First-principles data

formula  case  theory  remark  result
hydroxylated α-Al2O3(1-102), with 4.1 terminal OH and 4.1 bridging OH per nm²  etch step *Al + *OH + HBr(g) → *Al-Br + H2O(g) (HBr turning OH into H2O), 1.22 nm² supercell  ωB97M-V//r2SCAN+rVV10  not checked against measurements; a better way to the gas may need less; no saddle was found  overall barrier (largest rise from any state to a later one, desorption included) 1.52 eV
outward diffusion of H at the Al-terminated Al3Ta(110) surface  1.4 H atoms/nm², from its most stable site 2.15 to 4.3 Å deep to that up to 2.15 Å deep  RPBE on rescaled rev-vdW-DF2 geometries  not checked against measurements  overall barrier (without zero-point energy) 0.34 eV
near-surface C migration away from the bulk at stepped Mo(321)  carbon at 1.8 atoms/nm², resurfacing from the most favorable site at most 2.15 Å deep to the most favorable surface site  RPBE on rescaled rev-vdW-DF2 geometries  -  overall barrier (without zero-point energy) 0.96 eV
OH-terminated SiO2(101) (α-cristobalite, single silanols, 4.9 OH nm⁻²)  etch step (*CH2)(*O)2SiF + HF(g) + NH3(g) → (*CH2)(*O)SiF2 + *OH + NH3(g) (HF breaking the Si-O back bond, with NH3 as the proton's relay; CH2 in place of one of the site's O neighbours), cell area 1.63 nm²  HSE06-D3(BJ)//r2SCAN+rVV10  r2SCAN+rVV10 missed its lab check on barriers; a better way to the gas may need less; a lower adsorbed state, with the proton already passed, may exist  overall barrier (largest rise from any state to a later one, desorption included) 1.75 eV